According to RPBE on r²SCAN geometries, diffusion of interstitial Cu in Ir1 O2 (#136) (remark: not checked against measurements; a structure wasn't relaxed in its final electronic state) has an activation energy for migration in the [001] direction of 0.07 eV, a migration energy for three-dimensional diffusion of 2.42 eV and an E$_{sol}$ of Cu at the highest saddle point (μ_Cu = E$_{bulk}$) of 3.16 eV. According to r²SCAN-D4//ωB97X-D3(BJ), the gas-phase ion-pair formation e⁻ + SiF2(NHMe) → SiF(NHMe)⁺ + F⁻ + e⁻ (remark: not checked against measurements) has a thermochemical onset at 0 K of 10.23 eV. At the scalar-relativistic r²SCAN level, a single gas-phase pair of neutral Cl and As atoms (lowest state found, a positive value means As is the positive end of the dipole) shows a dipole moment μ at an interatomic distance of 1.1 Å of -2.15 D, a dipole moment μ at an interatomic distance of 1.2 Å of -2.23 D, a dipole moment μ at an interatomic distance of 1.3 Å of -2.18 D, a dipole moment μ at an interatomic distance of 1.4 Å of -2.02 D, a dipole moment μ at an interatomic distance of 1.5 Å of -1.76 D and a dipole moment μ at an interatomic distance of 1.6 Å of -1.41 D. According to ωB97X-D3(BJ), gaseous AsOI2⁻ (singlet, anion of: diiodooxoarsenic) has a harmonic frequency 1 of 6 (lowest to highest) of 57 cm-1, a harmonic frequency 2 of 6 (lowest to highest) of 140 cm-1, a harmonic frequency 3 of 6 (lowest to highest) of 164 cm-1, a harmonic frequency 4 of 6 (lowest to highest) of 230 cm-1, a harmonic frequency 5 of 6 (lowest to highest) of 238 cm-1 and a harmonic frequency 6 of 6 (lowest to highest) of 994 cm-1.